First-principles data

PtAg2Au9 (space group P4/mmm) by r2SCAN → Bader volume averaged over Pt sites 17.4 Å3, Bader volume averaged over Ag sites 15.1 Å3, Bader volume averaged over Au sites 17.7 Å3
Hf2ScSn (space group Cmcm) by r2SCAN → Bader volume averaged over Sc sites 13.6 Å3, Bader volume averaged over Hf sites 20.8 Å3, Bader volume averaged over Sn sites 38.2 Å3
Mn3N4 (space group Pnma) by r2SCAN → Bader volume averaged over Mn sites 7.6 Å3, Bader volume averaged over N sites 11.0 Å3
Au3Ge4La2Zn (space group P-4m2) by r2SCAN → Bader volume averaged over La sites 22.6 Å3, Bader volume averaged over Au sites 24.0 Å3, Bader volume averaged over Zn sites 15.8 Å3, Bader volume averaged over Ge sites 18.7 Å3
CaIr2Ta (space group P4/mmm) by r2SCAN → Bader volume averaged over Ca sites 12.9 Å3, Bader volume averaged over Ta sites 11.8 Å3, Bader volume averaged over Ir sites 24.3 Å3
La4GaSbN (space group Cmcm) by r²SCAN+rVV10 → Bader volume averaged over La sites 25.1 Å3, Bader volume averaged over Ga sites 40.5 Å3, Bader volume averaged over Sb sites 44.6 Å3, Bader volume averaged over N sites 14.7 Å3
Cs2SnAs (space group Pbcm) by r²SCAN+rVV10 → Bader volume averaged over Cs sites 37.7 Å3, Bader volume averaged over Sn sites 36.4 Å3, Bader volume averaged over As sites 39.6 Å3
Ir3Ti2Zn (space group P4/mmm) by r2SCAN → Bader volume averaged over Ti sites 8.6 Å3, Bader volume averaged over Ir sites 19.8 Å3, Bader volume averaged over Zn sites 10.3 Å3
dinickel boride (Ni2B) (space group Fm-3m) by r2SCAN → Bader volume averaged over Ni sites 10.2 Å3, Bader volume averaged over B sites 7.5 Å3
Fe3PtSc2 (space group P63/mmc) by r2SCAN → Bader volume averaged over Sc sites 11.1 Å3, Bader volume averaged over Fe sites 15.4 Å3, Bader volume averaged over Pt sites 24.3 Å3
LaNi2Y3 (space group C2/m) by r2SCAN → Bader volume averaged over La sites 29.6 Å3, Bader volume averaged over Y sites 26.6 Å3, Bader volume averaged over Ni sites 24.0 Å3
LaRu2Si2Sr (space group P4mm) by r2SCAN → Bader volume averaged over Sr sites 21.9 Å3, Bader volume averaged over La sites 28.4 Å3, Bader volume averaged over Ru sites 19.5 Å3, Bader volume averaged over Si sites 22.9 Å3